We ran r2SCAN+rVV10 on the (0001) facet of Ra3BiBO3 in #160 (remark: may be polar) and found that its surface formation energy is 0.66 J m⁻².
When MgO: MgO with 1 B, 1 O and 2 H added, and 2 Mg removed, in charge state −1, structure f7046f is calculated with PBEsol, the relative energy (starting structure = 0) is 0.43 eV.
We ran DFT (r2SCAN) on CsLi3O2 in #164 and found that its calculated density is 4.18 g/cc, its energy relative to competing phases is 175 meV atom⁻¹ and its cohesive energy is 3.44 eV/atom.
We ran r2SCAN+rVV10 on TlPb2BiO4 in #35 and found that its calculated density is 9.31 g/cc and its cohesive energy is 3.99 eV/atom.
When the (001) surface of NaSrPd4 in Cmmm is calculated with DFT (LDA), the surface formation energy is 1.26 J m⁻².
When MoRuP in Pnma is calculated with DFT (r2SCAN), the largest atomic magnetic moment is 0.49 μ_B, the magnetization is 0.00 T, the Fermi-level spin polarization magnitude is 0.0 % and the lowest energy among non-FM spin configurations, referenced to FM is -8 meV per magnetic atom.
We ran DFT (r2SCAN) on Zn4P6N12Te in I-43m and found that its calculated density is 4.32 g/cc, its energy relative to competing phases is -84 meV atom⁻¹ and its cohesive energy is 4.39 eV/atom. In experiments on Zn4P6N12Te (I-43m), the density is 4.32 g/cm³ (cubic, from X-ray cell).
We ran DFT (r2SCAN) on Sc3Pd in #62 and found that its energy relative to competing phases is 35 meV atom⁻¹ and its DOS(EF) is 1.18 per eV per atom.